DFT results

Compound  Symmetry  Method  Result
N6 Sc2 Ta1 Zr3  C2/m, No. 12  DFT-r2SCAN  interband imaginary permittivity ε″ at 0.5 eV 107; interband imaginary permittivity ε″ at 0.75 eV 84; interband imaginary permittivity ε″ at 1 eV 25; interband imaginary permittivity ε″ at 1.25 eV 10; interband imaginary permittivity ε″ at 1.5 eV 5.2; interband imaginary permittivity ε″ at 2 eV 1.9
Zn7In  Fm-3m  DFT-r2SCAN  interband imaginary permittivity ε″ at 0.5 eV 36; interband imaginary permittivity ε″ at 0.75 eV 10; interband imaginary permittivity ε″ at 1 eV 4.8; interband imaginary permittivity ε″ at 1.25 eV 2.9; interband imaginary permittivity ε″ at 1.5 eV 2.0; interband imaginary permittivity ε″ at 2 eV 2.4
Sc4Ru2RhIn  R-3m  DFT-r2SCAN  interband imaginary permittivity ε″ at 0.5 eV 48; interband imaginary permittivity ε″ at 0.75 eV 68; interband imaginary permittivity ε″ at 1 eV 53; interband imaginary permittivity ε″ at 1.25 eV 27; interband imaginary permittivity ε″ at 1.5 eV 19; interband imaginary permittivity ε″ at 2 eV 13
Mg6 Pd2 Zn1  P-3m1, No. 164  DFT-r2SCAN  interband imaginary permittivity ε″ at 0.5 eV 66; interband imaginary permittivity ε″ at 0.75 eV 43; interband imaginary permittivity ε″ at 1 eV 46; interband imaginary permittivity ε″ at 1.25 eV 21; interband imaginary permittivity ε″ at 1.5 eV 20; interband imaginary permittivity ε″ at 2 eV 18
Ga1 Ho1 Pt1  Pnma, No. 62  DFT-r2SCAN  interband imaginary permittivity ε″ at 0.5 eV 69; interband imaginary permittivity ε″ at 0.75 eV 56; interband imaginary permittivity ε″ at 1 eV 39; interband imaginary permittivity ε″ at 1.25 eV 23; interband imaginary permittivity ε″ at 1.5 eV 16; interband imaginary permittivity ε″ at 2 eV 12
Ca4 Ga2 Mg1  R-3m, No. 166  DFT-r2SCAN  interband imaginary permittivity ε″ at 3 eV 8.5; interband imaginary permittivity ε″ at 5 eV 3.1
Ga1 Rh1 Zr1  P63/mmc, No. 194  DFT-r2SCAN  interband imaginary permittivity ε″ at 3 eV 16; interband imaginary permittivity ε″ at 5 eV 8.3
Al1 Ca2 Pt2 Zn1  Ibam, No. 72  DFT-r2SCAN  interband imaginary permittivity ε″ at 0.5 eV 44; interband imaginary permittivity ε″ at 0.75 eV 37; interband imaginary permittivity ε″ at 1 eV 23; interband imaginary permittivity ε″ at 1.25 eV 23; interband imaginary permittivity ε″ at 1.5 eV 24; interband imaginary permittivity ε″ at 2 eV 19
Cd1 Li8 Tl3  Cm, No. 8  DFT-r2SCAN  interband imaginary permittivity ε″ at 3 eV 12; interband imaginary permittivity ε″ at 5 eV 3.1
ZrIrSi2  Cmcm  DFT-r2SCAN  interband imaginary permittivity ε″ at 3 eV 14; interband imaginary permittivity ε″ at 5 eV 11
Pt1 Sb2 Sr1  Cmcm, No. 63  r2SCAN+rVV10  interband imaginary permittivity ε″ at 0.5 eV 64; interband imaginary permittivity ε″ at 0.75 eV 35; interband imaginary permittivity ε″ at 1 eV 22; interband imaginary permittivity ε″ at 1.25 eV 15; interband imaginary permittivity ε″ at 1.5 eV 14; interband imaginary permittivity ε″ at 2 eV 12
Ag4 La3 Mg7  C2/m, No. 12  DFT-r2SCAN  interband imaginary permittivity ε″ at 0.5 eV 96; interband imaginary permittivity ε″ at 0.75 eV 60; interband imaginary permittivity ε″ at 1 eV 45; interband imaginary permittivity ε″ at 1.25 eV 31; interband imaginary permittivity ε″ at 1.5 eV 23; interband imaginary permittivity ε″ at 2 eV 13
Pt1 Si1  P63/mmc, No. 194  DFT-r2SCAN  interband imaginary permittivity ε″ at 3 eV 8.5; interband imaginary permittivity ε″ at 5 eV 6.7
C1 Ta3  Pmmn, No. 59  DFT-r2SCAN  interband imaginary permittivity ε″ at 0.5 eV 37; interband imaginary permittivity ε″ at 0.75 eV 30; interband imaginary permittivity ε″ at 1 eV 35; interband imaginary permittivity ε″ at 1.25 eV 33; interband imaginary permittivity ε″ at 1.5 eV 27; interband imaginary permittivity ε″ at 2 eV 23
Ag1 Ba1  Pm-3m, No. 221  DFT-r2SCAN  interband imaginary permittivity ε″ at 3 eV 9.1; interband imaginary permittivity ε″ at 5 eV 4.6
Ba2 Bi3 Pd4 Sb1  P-4m2, No. 115  r2SCAN+rVV10  interband imaginary permittivity ε″ at 0.5 eV 78; interband imaginary permittivity ε″ at 0.75 eV 35; interband imaginary permittivity ε″ at 1 eV 31; interband imaginary permittivity ε″ at 1.25 eV 19; interband imaginary permittivity ε″ at 1.5 eV 12; interband imaginary permittivity ε″ at 2 eV 7.9
Ba1 Co2 Gd1 O5  P4/mmm, No. 123  r2SCAN+U  interband imaginary permittivity ε″ at 0.5 eV 2.3; interband imaginary permittivity ε″ at 0.75 eV 2.0; interband imaginary permittivity ε″ at 1 eV 0.81; interband imaginary permittivity ε″ at 1.25 eV 0.72; interband imaginary permittivity ε″ at 1.5 eV 0.84; interband imaginary permittivity ε″ at 2 eV 0.97
BaHfAu2Ga2  P-6m2  DFT-r2SCAN  interband imaginary permittivity ε″ at 3 eV 15; interband imaginary permittivity ε″ at 5 eV 6.1
LaRuAl3  P63/mmc  DFT-r2SCAN  interband imaginary permittivity ε″ at 3 eV 14; interband imaginary permittivity ε″ at 5 eV 8.3
Ir1 Pt3 Sb4 Sr2  P-4m2, No. 115  DFT-r2SCAN  interband imaginary permittivity ε″ at 3 eV 8.3; interband imaginary permittivity ε″ at 5 eV 8.2
Ge1 Rh1 Zr1  Pnma, No. 62  DFT-r2SCAN  interband imaginary permittivity ε″ at 0.5 eV 25; interband imaginary permittivity ε″ at 0.75 eV 18; interband imaginary permittivity ε″ at 1 eV 30; interband imaginary permittivity ε″ at 1.25 eV 31; interband imaginary permittivity ε″ at 1.5 eV 25; interband imaginary permittivity ε″ at 2 eV 20
N1 Ni1 Pd1 Sr2  P4/mmm, No. 123  DFT-r2SCAN  interband imaginary permittivity ε″ at 3 eV 8.0; interband imaginary permittivity ε″ at 5 eV 3.0
As2 La3 Te1  Immm, No. 71  r2SCAN+rVV10  interband imaginary permittivity ε″ at 3 eV 7.9; interband imaginary permittivity ε″ at 5 eV 9.0
V5Co  Cmmm  DFT-r2SCAN  interband imaginary permittivity ε″ at 3 eV 24; interband imaginary permittivity ε″ at 5 eV 9.0
Cu1 Fe1 Ni2  P4/mmm, No. 123  DFT-r2SCAN  interband imaginary permittivity ε″ at 0.5 eV 40; interband imaginary permittivity ε″ at 0.75 eV 30; interband imaginary permittivity ε″ at 1 eV 29; interband imaginary permittivity ε″ at 1.25 eV 31; interband imaginary permittivity ε″ at 1.5 eV 22; interband imaginary permittivity ε″ at 2 eV 24
WCoP  P21/m  DFT-r2SCAN  interband imaginary permittivity ε″ at 0.5 eV 59; interband imaginary permittivity ε″ at 0.75 eV 49; interband imaginary permittivity ε″ at 1 eV 41; interband imaginary permittivity ε″ at 1.25 eV 31; interband imaginary permittivity ε″ at 1.5 eV 26; interband imaginary permittivity ε″ at 2 eV 25
Ir5 Ti3  Cmmm, No. 65  DFT-r2SCAN  interband imaginary permittivity ε″ at 3 eV 31; interband imaginary permittivity ε″ at 5 eV 12
C1 Ga1 Mo1 Ta1  P-6m2, No. 187  DFT-r2SCAN  interband imaginary permittivity ε″ at 0.5 eV 37; interband imaginary permittivity ε″ at 0.75 eV 31; interband imaginary permittivity ε″ at 1 eV 48; interband imaginary permittivity ε″ at 1.25 eV 42; interband imaginary permittivity ε″ at 1.5 eV 26; interband imaginary permittivity ε″ at 2 eV 15
Co4 La1  I4/mmm, No. 139  DFT-r2SCAN  interband imaginary permittivity ε″ at 0.5 eV 91; interband imaginary permittivity ε″ at 0.75 eV 73; interband imaginary permittivity ε″ at 1 eV 48; interband imaginary permittivity ε″ at 1.25 eV 36; interband imaginary permittivity ε″ at 1.5 eV 25; interband imaginary permittivity ε″ at 2 eV 19
Au4 Cu2 Ga1  I4/mmm, No. 139  DFT-r2SCAN  interband imaginary permittivity ε″ at 3 eV 7.9; interband imaginary permittivity ε″ at 5 eV 5.2
Nb3 Rh2 V3  Pmm2, No. 25  DFT-r2SCAN  interband imaginary permittivity ε″ at 0.5 eV 111; interband imaginary permittivity ε″ at 0.75 eV 86; interband imaginary permittivity ε″ at 1 eV 62; interband imaginary permittivity ε″ at 1.25 eV 57; interband imaginary permittivity ε″ at 1.5 eV 56; interband imaginary permittivity ε″ at 2 eV 41
Ga1 Mg1 N2 Ti4  P-6m2, No. 187  DFT-r2SCAN  interband imaginary permittivity ε″ at 0.5 eV 60; interband imaginary permittivity ε″ at 0.75 eV 48; interband imaginary permittivity ε″ at 1 eV 41; interband imaginary permittivity ε″ at 1.25 eV 27; interband imaginary permittivity ε″ at 1.5 eV 21; interband imaginary permittivity ε″ at 2 eV 18